r2SCAN gives a SnS-type PbGeSSe monolayer in which Ge and Se sit on the upper side and Pb and S on the lower side (fixed-lattice uniform reversal) (remark: not checked against measurements) an activation barrier for polarization switching of 122.19 meV per 4-atom cell.
LDA gives a SnS-type PbSnSeTe monolayer in which Sn and Se sit on the upper side and Pb and Te on the lower side (fixed-lattice uniform reversal) (remark: not checked against measurements) an activation barrier for polarization switching of 18.05 meV per 4-atom cell.